W (110), bare, Mo(C6H6)2 adsorbed on a full inhibitor layer of bis(dimethylamino)dimethylsilane (bound by SiMe2(NMe2)2 → SiC4H12N* + C2H6N*; 1.3 per nm²), less one molecule per cell,, 1.48 nm² supercell by r²SCAN+rVV10 (remark: not checked against measurements; a structure isn't fully relaxed) -> adsorption energy of the intact molecule, negative when bound -4.17 eV
(0001) surface of β-Si3N4 with 6.0 OH and 6.0 NH groups per square nanometre, tetrakis(dimethylamido)molybdenum adsorbed, 1.50 nm² supercell by optB88-vdW//r²SCAN+rVV10 (remark: not checked against measurements; the slab has a lower form) -> adsorption energy of the intact molecule, negative when bound -1.05 eV
amorphous SiO2 with 4.1 OH per 100 Å² of surface, (2,4-dimethylpentadienyl)(ethylcyclopentadienyl)ruthenium adsorbed on a full inhibitor layer of butylphosphonic acid (bound by BuPO3H2 + OH* → PC4H10O3* + H2O; 3.4 per nm²), less one molecule per cell,, 1.45 nm² supercell by ωB97M-V//r²SCAN+rVV10 (remark: not checked against measurements; one patch of a glass that a learned potential made; the slab has a lower form) -> adsorption energy of the intact molecule, negative when bound -1.07 eV
Ru (0001), bare, tricarbonyl(2,3-dimethylbutadiene)ruthenium adsorbed on a full inhibitor layer of bis(dimethylamino)dimethylsilane (bound by SiMe2(NMe2)2 → SiC6H17N2* + ½ H2; 1.9 per nm²), 1.57 nm² supercell by r²SCAN+rVV10 (remark: not checked against measurements) -> adsorption energy of the intact molecule, negative when bound -0.55 eV
TiN(111) with a full monolayer of O at the next-layer N lattice sites and 1/3 ML H bonded to O, MoOCl4 adsorbed, 0.93 nm² supercell by optB88-vdW//r²SCAN+rVV10 (remark: not checked against measurements; includes a rearrangement of the surface) -> adsorption energy of the intact molecule, negative when bound -1.87 eV
Mo (110), bare, Mo(CO)6 adsorbed on a full inhibitor layer of (dimethylamino)trimethylsilane (bound by SiMe3(NMe2) → SiC5H14N* + ½ H2; 2.0 per nm²), 1.54 nm² supercell by rev-vdW-DF2//r²SCAN+rVV10 (remark: not checked against measurements; it binds more strongly between the inhibitors; its electronic state is in doubt) -> adsorption energy of the intact molecule, negative when bound -0.26 eV
Cu (111), bare, tricarbonyl(trimethylenemethane)ruthenium adsorbed on a full inhibitor layer of methanesulfonic acid (bound by MeSO3H → CH3SO3* + ½ H2; 5.4 per nm²), less one molecule per cell,, 1.48 nm² supercell by rev-vdW-DF2//r²SCAN+rVV10 (remark: not checked against measurements; the reference layer relaxed to a lower form) -> adsorption energy of the intact molecule, negative when bound -0.44 eV
amorphous Al2O3 with 7.2 OH per nm², WCl5 adsorbed on a full inhibitor layer of bis(dimethylamino)dimethylsilane (bound by SiMe2(NMe2)2 + H* → SiC4H12N* + C2H7N; 1.8 per nm²), less one molecule per cell,, 1.11 nm² cell by HSE06-D3(BJ)//r²SCAN+rVV10 (remark: not checked against measurements; includes a rearrangement of the surface; one patch of a glass that a learned potential made; the slab has a lower form) -> adsorption energy of the intact molecule, negative when bound -2.11 eV